When triclinic C₁₄H₁₈Cl₂CrN₂ [P-1] is calculated with r2SCAN+rVV10, the mean N Bader volume is 12.2 Å3, the mean H Bader volume is 6.5 Å3, the mean Cr Bader volume is 12.6 Å3, the mean C Bader volume is 9.6 Å3 and the mean Cl Bader volume is 34.6 Å3.
We ran DFT (r2SCAN) on orthorhombic NiPrSi₂ [Cmcm] and found that its mean Pr Bader volume is 19.3 Å3, its mean Ni Bader volume is 14.7 Å3 and its mean Si Bader volume is 17.9 Å3.
We ran DFT (r2SCAN) on tetragonal Pd₅GeBi [P4/mmm] and found that its absolute value of the nuclear quadrupole coupling constant of bismuth is 96.2 MHz and its max. NQR freq. (Bi) is 16.0 MHz.
We ran DFT (r2SCAN) on ZrCoPt2 [P4/mmm] and found that its imaginary part of the interband dielectric function at 0.5 eV is 26, its imaginary part of the interband dielectric function at 0.75 eV is 23, its imaginary part of the interband dielectric function at 1 eV is 27, its imaginary part of the interband dielectric function at 1.25 eV is 31, its imaginary part of the interband dielectric function at 1.5 eV is 31 and its imaginary part of the interband dielectric function at 2 eV is 40.
When monoclinic YNa₃Br₆ [P2₁/c] is calculated with r2SCAN+rVV10, the mean Na Bader volume is 10.0 Å3, the mean Y Bader volume is 14.6 Å3 and the mean Br Bader volume is 40.3 Å3.
When Na3PaGe2S6 [C2/m] is calculated with DFT (r2SCAN), the effective mass of electrons is 47.00 m0.
We ran DFT (r2SCAN) on Sr2PaO4 [Pbam] and found that its shortest Pa–O bond length is 2.20 angstrom and its shortest Sr–O bond length is 2.50 angstrom.
When tetragonal CoCaF₄ [I4₁/a] is calculated with hybrid DFT (HSE06), the calculated direct gap Eg^dir is 5.90 eV.
We ran DFT (r2SCAN) on tetragonal AlGa₂Ti₅ [I4/mmm] and found that its Ti 3d PDOS at EF (states/eV/Ti atom) is 1.31, its Ga 4s PDOS at EF (states/eV/Ga atom) is 0.029, its Ga 4p PDOS at EF (states/eV/Ga atom) is 0.34 and its Al 3p PDOS at EF (states/eV/Al atom) is 0.40.
We ran DFT (r2SCAN) on Ag2P3O9 [P63/mcm] and found that its logarithmic derivative of the magnetic moment with respect to volume is 0.07 and its hydrostatic bulk modulus is 77.9 GPa.
We ran DFT (r2SCAN) on cubic Eu₄LiB₃N₆ [Im-3m] and found that its 400–700 nm absorption cross section per volume of a sphere in water in the small-particle limit is 9.2 μm²/μm³ and its 700–1350 nm absorption cross section per volume of a sphere in water in the small-particle limit is 11 μm²/μm³.
We ran DFT (r2SCAN) on hexagonal PtYP [P6₃/mmc] and found that its 400–700 nm absorption cross section per volume of a sphere in water in the small-particle limit is 18 μm²/μm³ and its 700–1350 nm absorption cross section per volume of a sphere in water in the small-particle limit is 8.6 μm²/μm³.